First-principles data

Task: estimate the PET-OMat-S (machine-learned potential) result for PdPt3Y4 (P4/mmm).
Answer: formation energy per atom -1.14 eV/atom

Task: estimate the r2SCAN+SOC result for Rh2Nb (Cmmm).
Answer: formation energy per atom -0.55 eV/atom

Task: estimate the PET-OMat-S (machine-learned potential) result for NaICl2 (P6_3/mmc).
Answer: formation energy per atom -1.17 eV/atom

Task: estimate the SevenNet-0 (machine-learned potential) result for SrCaTi2O6 (Pmc21).
Answer: formation energy per atom -3.18 eV/atom

Q: What does optB88-vdW give for ZrSi (Cmcm) (remark: doubtful: it includes the strain energy of another functional's geometry)?
A: The formation energy per atom is -0.50 eV/atom.
Measurements on ZrSi (phase not stated) find a formation enthalpy of -155 kJ/mol (298 K).

Q: What does revTPSS give for TiMoWC3 (P-6) (remark: doubtful: it includes the strain energy of another functional's geometry)?
A: The formation energy per atom is -0.20 eV/atom.

Task: estimate the r2SCAN+D3(BJ) result for CaLiAs (P-6m2).
Answer: formation energy per atom -1.09 eV/atom

Q: What does BEEF-vdW give for Ag2Mo (R-3m)?
A: The formation energy per atom is 0.42 eV/atom.

Task: estimate the DFT (LDA) result for VCa2O4 (Fd-3m) (remark: doubtful: it includes the strain energy of another functional's geometry).
Answer: formation energy per atom -2.92 eV/atom

Q: What does PET-OMAD-S (machine-learned potential) give for Be2Pb3S5 (R-3m)?
A: The formation energy per atom is -0.44 eV/atom.

Task: estimate the TPSS result for NbPd5Zn (P4/mmm).
Answer: formation energy per atom -0.38 eV/atom

Q: What does r2SCAN+rVV10 give for RuTa3 (Cmcm)?
A: The formation energy per atom is -0.27 eV/atom.

Task: estimate the DFT (PBEsol) result for PdFe3P (Pm-3m).
Answer: formation energy per atom 0.32 eV/atom

Task: estimate the optB88-vdW result for AgLi5H4At2 (C222).
Answer: formation energy per atom -0.52 eV/atom

Q: What does SOGGA give for V2YDyO8 (I-4m2)?
A: The formation energy per atom is -3.01 eV/atom.

Q: What does PET-OMat-S (machine-learned potential) give for La3Ag (P4/mmm)?
A: The formation energy per atom is -0.13 eV/atom.